Q: What does r2SCAN give for Au migration by the interstitial mechanism in wurtzite BeO [P63mc] (path: the lowest for long-range travel within one plane, charge +1) (remark: a rival form or path lies close; not checked against measurements)?
A: The migration volume ΔV<sub>m</sub> = ∂E<sub>m</sub>/∂P is 2.0 Å³, the slope of migration energy vs. tensile biaxial strain in the (001) plane is 82 meV/%, the minimum strain derivative of the migration barrier over orientations, uniaxial stress along [100] (tensile strain positive) is -10 meV/% and the maximum strain derivative of the migration barrier over orientations, uniaxial stress along [100] (tensile strain positive) is 85 meV/%.

Q: What does PBEsol give for In migration by the interstitial mechanism in theta-Al2O3 [C2/m] (path: the lowest for long-range travel along one line, charge +1) (remark: a rival form or path lies close; not checked against measurements)?
A: The migration volume ΔV<sub>m</sub> = ∂E<sub>m</sub>/∂P is -5.7 Å³, the slope of migration energy vs. tensile biaxial strain in the (001) plane is 8 meV/% and the dE_m/dε (uniaxial stress ∥ [100], tensile ε > 0) is 17 meV/%.